DFT results

## delafossite CuAlO2 (R-3m), temperature: 300
Boltzmann equation in the hybrid HSE06 results
mean lattice thermal conductivity at 300 K by the Boltzmann equation in HSE06: 61.13 W/(m K)
lattice thermal conductivity in HSE06 at 300 K in the worst direction: 53.02 W/(m K)
ratio of the lattice thermal conductivity in HSE06 at 300 K in the best direction to that in the worst: 1.5
mean width of the phonons, as a share of their frequency, in HSE06 at 300 K: 0.8 %
share of the lattice thermal conductivity that is tunnelling between modes at 300 K by the Boltzmann equation in HSE06: 0.24 %
observed: thermal conductivity = 3.5 W/(m K) (delafossite, 298 K, bulk material)

## Au2CdS4Sn (P2/c, monoclinic), temperature: 300
Boltzmann equation in the hybrid HSE06 results
mean lattice thermal conductivity at 300 K by the Boltzmann equation in HSE06: 3.65 W/(m K)
lattice thermal conductivity in HSE06 at 300 K in the worst direction: 1.81 W/(m K)
ratio of the lattice thermal conductivity in HSE06 at 300 K in the best direction to that in the worst: 3.5
mean width of the phonons, as a share of their frequency, in HSE06 at 300 K: 2.7 %
share of the lattice thermal conductivity that is tunnelling between modes at 300 K by the Boltzmann equation in HSE06: 4.76 %

## aluminum antimonate (Cmmm, orthorhombic), temperature: 300
Boltzmann equation in the hybrid HSE06 results
mean lattice thermal conductivity at 300 K by the Boltzmann equation in HSE06: 43.35 W/(m K)
lattice thermal conductivity in HSE06 at 300 K in the worst direction: 26.2 W/(m K)
ratio of the best direction's lattice thermal conductivity to the worst's at 300 K by the Boltzmann equation in HSE06: 2.23
mean width of the phonons, as a share of their frequency, at 300 K by the Boltzmann equation in HSE06: 0.79 %
share of the lattice thermal conductivity that is tunnelling between modes at 300 K by the Boltzmann equation in HSE06: 0.61 %

## Be2O3Zn (Imm2, orthorhombic), temperature: 300
Boltzmann equation in the hybrid HSE06 results
mean lattice thermal conductivity at 300 K by the Boltzmann equation in HSE06: 42.29 W/(m K)
lattice thermal conductivity in its worst direction at 300 K by the Boltzmann equation in HSE06: 36.50 W/(m K)
ratio of the best direction's lattice thermal conductivity to the worst's at 300 K by the Boltzmann equation in HSE06: 1.47
mean width of the phonons, as a share of their frequency, at 300 K by the Boltzmann equation in HSE06: 0.72 %
share of the lattice thermal conductivity that is tunnelling between modes at 300 K by the Boltzmann equation in HSE06: 0.62 %

## CaMgS2 (R-3m, rhombohedral), temperature: 300
Boltzmann equation in the hybrid HSE06 results
mean lattice thermal conductivity at 300 K by the Boltzmann equation in HSE06: 8.52 W/(m K)
lattice thermal conductivity in HSE06 at 300 K in the worst direction: 8.10 W/(m K)
ratio of the best direction's lattice thermal conductivity to the worst's at 300 K by the Boltzmann equation in HSE06: 1.17
mean width of the phonons, as a share of their frequency, at 300 K by the Boltzmann equation in HSE06: 1.50 %
share of the lattice thermal conductivity that is tunnelling between modes at 300 K by the Boltzmann equation in HSE06: 3.20 %

## nickel sesquioxide (C2/m, monoclinic), temperature: 300
Boltzmann equation in the hybrid HSE06 results
remark: without scattering by spins
mean lattice thermal conductivity at 300 K by the Boltzmann equation in HSE06: 23.34 W/(m K)
lattice thermal conductivity in its worst direction at 300 K by the Boltzmann equation in HSE06: 8.00 W/(m K)
ratio of the best direction's lattice thermal conductivity to the worst's at 300 K by the Boltzmann equation in HSE06: 5.11

## P4Si3 (C2/m, monoclinic), temperature: 300
Boltzmann equation in the hybrid HSE06 results
mean lattice thermal conductivity at 300 K by the Boltzmann equation in HSE06: 25.60 W/(m K)
lattice thermal conductivity in HSE06 at 300 K in the worst direction: 1.57 W/(m K)
ratio of the lattice thermal conductivity in HSE06 at 300 K in the best direction to that in the worst: 35.6
mean width of the phonons, as a share of their frequency, in HSE06 at 300 K: 0.4 %
share of the lattice thermal conductivity that is tunnelling between modes at 300 K by the Boltzmann equation in HSE06: 0.70 %

## zinc-blende GaSb (F-43m), temperature: 300
Boltzmann equation in the hybrid HSE06 results
mean lattice thermal conductivity at 300 K by the Boltzmann equation in HSE06: 39.16 W/(m K)
lattice thermal conductivity in its worst direction at 300 K by the Boltzmann equation in HSE06: 39.16 W/(m K)
ratio of the best direction's lattice thermal conductivity to the worst's at 300 K by the Boltzmann equation in HSE06: 1.00
mean width of the phonons, as a share of their frequency, at 300 K by the Boltzmann equation in HSE06: 0.46 %
share of the lattice thermal conductivity that is tunnelling between modes at 300 K by the Boltzmann equation in HSE06: 0.40 %
observed: thermal conductivity = 0.33 W/(cm K) (zincblende)

## kyanite (Al2O5Si), temperature: 300
Boltzmann equation in the hybrid HSE06 results
mean lattice thermal conductivity at 300 K by the Boltzmann equation in HSE06: 22.05 W/(m K)
lattice thermal conductivity in its worst direction at 300 K by the Boltzmann equation in HSE06: 20.11 W/(m K)
ratio of the best direction's lattice thermal conductivity to the worst's at 300 K by the Boltzmann equation in HSE06: 1.26
mean width of the phonons, as a share of their frequency, at 300 K by the Boltzmann equation in HSE06: 0.80 %
share of the lattice thermal conductivity that is tunnelling between modes at 300 K by the Boltzmann equation in HSE06: 3.92 %
observed: thermal conductivity = 14.2 W/(m K) (kyanite, polycrystal, 298 K)

## AlBGeO6Sr (P-3, trigonal), temperature: 300
Boltzmann equation in the hybrid HSE06 results
mean lattice thermal conductivity at 300 K by the Boltzmann equation in HSE06: 7.76 W/(m K)
lattice thermal conductivity in HSE06 at 300 K in the worst direction: 3.09 W/(m K)
ratio of the lattice thermal conductivity in HSE06 at 300 K in the best direction to that in the worst: 3.3
mean width of the phonons, as a share of their frequency, in HSE06 at 300 K: 1.3 %
share of the lattice thermal conductivity that is tunnelling between modes at 300 K by the Boltzmann equation in HSE06: 5.79 %

## BeO3Si (Aem2, orthorhombic), temperature: 300, grain: 20
Boltzmann equation in the hybrid HSE06 results
mean lattice thermal conductivity at 300 K by the Boltzmann equation in HSE06: 35.07 W/(m K)
lattice thermal conductivity in its worst direction at 300 K by the Boltzmann equation in HSE06: 26.23 W/(m K)
ratio of the best direction's lattice thermal conductivity to the worst's at 300 K by the Boltzmann equation in HSE06: 1.66
mean width of the phonons, as a share of their frequency, at 300 K by the Boltzmann equation in HSE06: 0.84 %
share of the lattice thermal conductivity that is tunnelling between modes at 300 K by the Boltzmann equation in HSE06: 0.89 %
mean lattice thermal conductivity in HSE06 at 300 K in grains of 20 nm: 9.4 W/(m K)

## chalcopyrite magnesium silicon phosphide, temperature: 300
Boltzmann equation in the hybrid HSE06 results
mean lattice thermal conductivity at 300 K by the Boltzmann equation in HSE06: 26.11 W/(m K)
lattice thermal conductivity in its worst direction at 300 K by the Boltzmann equation in HSE06: 25.37 W/(m K)
ratio of the best direction's lattice thermal conductivity to the worst's at 300 K by the Boltzmann equation in HSE06: 1.04
mean width of the phonons, as a share of their frequency, at 300 K by the Boltzmann equation in HSE06: 0.59 %
share of the lattice thermal conductivity that is tunnelling between modes at 300 K by the Boltzmann equation in HSE06: 0.86 %